With r2SCAN, we obtain for an O atom (bonded to 1 In and 3 Zn; 2.52 Å from the defect) at interstitial H (charge -1; as H on metal; nearest metals Zn at 1.6 Å, Zn at 1.7 Å, In at 2.9 Å, In at 3.1 Å and Zn at 3.3 Å) in amorphous oxide with a metal composition of In:Ga:Zn = 2:1:3 (remark: not checked against measurements; a learned potential made the glass; usually not the lowest form at this charge; without the cell's charged background, about 0.2 eV higher per unit of positive charge; with the core hole its sign may differ) an initial-state oxygen 1s core-electron binding energy minus its mean value in the film without defects of -0.39 eV and an O 1s binding energy shift in the initial-state approximation, relative to the same atom without the defect of -0.23 eV.
Calculations on MoOCl4 adsorbed on a full inhibitor layer of butylphosphonic acid (bound by BuPO3H2 + OH* → PC4H10O3* + H2O; 3.4 per nm²), less one molecule per cell, on amorphous SiO$_2$ surface with an OH density of 4.1 nm⁻² (1.45 nm² cell) with transition-state theory on r2SCAN+rVV10 (remark: not checked against measurements; one patch of a glass that a learned potential made; the slab has a lower form; with estimated vibrations) yield an activation energy of non-dissociative desorption at 400 °C (Arrhenius) of 1.35 eV, a log10 of the desorption prefactor of the molecularly adsorbed species in s⁻¹ at 400 °C of 18.1, a decadic logarithm of the molecular desorption rate constant in s⁻¹ at 250 °C of 5.0, a decadic logarithm of the molecular desorption rate constant in s⁻¹ at 400 °C of 8.0 and a decadic logarithm of the molecular desorption rate constant in s⁻¹ at 550 °C of 9.8.
With transition-state theory on RPBE//r2SCAN+rVV10, we obtain for the ligand transfer F* + Hacac → acac* + HF, which hands acac to a top Sc atom (originally bonded to 5 F) on fivefold site of ScF$_3$(100) (1.62 nm² cell) (remark: r2SCAN+rVV10 missed its lab check on barriers; a higher saddle may lie on the way; a lower path may exist; the products lie above the transition state) a log10 of the rate coefficient in s⁻¹ for crossing the activation barrier from the adsorbed state, 150 °C of -3.5, a log10 of the rate coefficient in s⁻¹ for crossing the activation barrier from the adsorbed state, 250 °C of -0.5 and a log10 of the rate coefficient in s⁻¹ for crossing the activation barrier from the adsorbed state, 350 °C of 1.5.
Calculations on (Zn, Ta) co-doped anatase TiO$_2$ (2 Zn_Ti + 4 Ta_Ti in 12 f.u.) (lowest arrangement found, stress-free, space group P-1, the ideal anatase cell's axes a ≤ b) with PBEsol on r2SCAN+rVV10 geometries (remark: not checked against measurements) yield a mean Born effective charge Z*$_{aa}$ of Zn of 2.66 e, a mean Born effective charge Z*$_{bb}$ of Zn of 2.75 e, a mean Z*$_{cc}$(Zn) of 2.85 e, a mean Born effective charge Z*$_{aa}$ of Ta of 6.67 e, a mean Born effective charge Z*$_{bb}$ of Ta of 7.32 e and a mean Z*$_{cc}$(Ta) of 6.32 e.